## Li₂HgSnSeTe₃ (space group Cm, No. 8), under uniaxial strain of +1.6% in the [010] direction
GGA-PBEsol results
total energy per atom referenced to zero strain: 0.899 meV per atom
stress along the uniaxial loading direction (positive for tension): 0.594 GPa

## Mg₂C₃ (magnesium sesquicarbide) (space group C2/m, No. 12), under uniaxial strain of +1.2% in the [001] direction
LDA results
total energy per atom referenced to zero strain: 0.398 meV per atom
stress along the uniaxial loading direction (positive for tension): 1.001 GPa

## 1T-platinum(IV) sulfide, +3.38% [11̄00]/[0001] shear strain
MACE-MPA-0+D3(BJ) (machine-learned potential) results
total energy per atom referenced to zero strain: 0.881 meV per atom
shear stress τ: 0.434 GPa

## CsRb₂ReO₄ (space group I4̄, No. 82), (001) plane strained biaxially by +1.6%
OFR2 results
total energy per atom referenced to zero strain: 1.950 meV per atom
mean biaxial stress (tension positive): 0.948 GPa

## Ge₁₃C (space group I4̄m2, No. 119), (001) biaxial strain, ε_∥ = +2%, ε_⊥ = 0
PET-OMAD-S (machine-learned potential) results
total energy per atom referenced to zero strain: 8.045 meV per atom
mean biaxial stress (tension positive): 2.981 GPa

## ordered Mg₀.₄Cd₀.₆Se (space group I4̄m2, No. 119), (001) biaxial strain, ε_∥ = +1%, ε_⊥ = 0
r²SCAN+rVV10 results
total energy per atom referenced to zero strain: 1.878 meV per atom
mean biaxial stress (tension positive): 1.073 GPa

## ScSnIO₆ (space group P312, No. 149), (0001) biaxial strain, ε_∥ = +2.4%, ε_⊥ = 0
GGA-PBEsol results
total energy per atom referenced to zero strain: 14.24 meV per atom
mean biaxial stress (tension positive): 6.464 GPa

## KIrS2 (space group R3m), -1.5% uniaxial strain along [0001]
MS0 results
total energy per atom referenced to zero strain: 1.429 meV per atom
stress along the uniaxial loading direction (positive for tension): -1.409 GPa

## CuAu-ordered CuInS2 (space group P-4m2), -0.5% biaxial strain in the (001) plane
BEEF-vdW results
total energy per atom referenced to zero strain: 0.280 meV per atom
mean biaxial stress (tension positive): -0.356 GPa

## Ta₂Nb₂Pt (space group Cm, No. 8), under uniaxial strain of +3.6% in the [010] direction
SevenNet-l3i5 (machine-learned potential) results
total energy per atom referenced to zero strain: 6.013 meV per atom
stress along the uniaxial loading direction (positive for tension): 2.880 GPa

## cubic zinc peroxide, (110) plane strained biaxially by -0.5%
r²SCAN results
total energy per atom referenced to zero strain: 0.414 meV per atom
mean biaxial stress (tension positive): -1.380 GPa

## Ni₃In (space group Pm3̄m, No. 221), under uniaxial strain of -1.2% in the [001] direction
MACE-MPA-0 (machine-learned potential) results
total energy per atom referenced to zero strain: 0.718 meV per atom
stress along the uniaxial loading direction (positive for tension): -1.431 GPa

## SrCuTeF (space group P4/nmm, No. 129), under uniaxial strain of -1.2% in the [100] direction
GGA-PBEsol results
total energy per atom referenced to zero strain: 0.789 meV per atom
stress along the uniaxial loading direction (positive for tension): -1.056 GPa

## Na₂TlInF₆ (space group R3, No. 146), +3% [0001]/[112̄0] shear strain
SevenNet-0 (machine-learned potential) results
total energy per atom referenced to zero strain: 0.550 meV per atom
shear stress τ: 0.343 GPa

## antifluorite potassium sulphide, under uniaxial strain of +1% in the [111] direction
PET-OMAD-S (machine-learned potential) results
total energy per atom referenced to zero strain: 0.249 meV per atom
stress along the uniaxial loading direction (positive for tension): 0.242 GPa

## Li4HF3 (space group Pm-3m), +0.75% shear strain between [110] and [001]
r²SCAN results
total energy per atom referenced to zero strain: 0.088 meV per atom
shear stress τ: 0.471 GPa

## chalcopyrite copper aluminium diselenide (space group I4̄2d, No. 122), under uniaxial strain of +1.5% in the [110] direction
GGA-PBEsol results
total energy per atom referenced to zero strain: 1.182 meV per atom
stress along the uniaxial loading direction (positive for tension): 1.187 GPa

## 8H-zinc sulphide, (101̄0) plane strained biaxially by -3.6%
r²SCAN+D3(BJ) results
total energy per atom referenced to zero strain: 22.91 meV per atom
mean biaxial stress (tension positive): -5.367 GPa

## In6NP2As3 (space group P3m1), +1% biaxial strain in the (0001) plane
GGA-PBEsol results
total energy per atom referenced to zero strain: 1.842 meV per atom
mean biaxial stress (tension positive): 1.189 GPa

## Ga3Al2As3P2 (space group Cm), +0.75% shear strain between [001] and [010]
GGA-PBEsol results
total energy per atom referenced to zero strain: 0.218 meV per atom
shear stress τ: 0.428 GPa

## epsilon-indium monoselenide, +2.25% [11̄00]/[0001] shear strain
r²SCAN+D3(BJ) results
total energy per atom referenced to zero strain: 0.432 meV per atom
shear stress τ: 0.210 GPa

## ferroelectric LN, +2.4% [0001]/[11̄00] shear strain
GGA-PBEsol results
total energy per atom referenced to zero strain: 1.101 meV per atom
shear stress τ: 1.398 GPa

## CuScS2 (space group I-42d), +3.38% shear strain between [001] and [110]
r²SCAN results
total energy per atom referenced to zero strain: 1.554 meV per atom
shear stress τ: 0.705 GPa

## B₃As₂Sb (space group P3m1, No. 156), (101̄0) plane strained biaxially by -1.5%
r²SCAN results
total energy per atom referenced to zero strain: 7.141 meV per atom
mean biaxial stress (tension positive): -5.091 GPa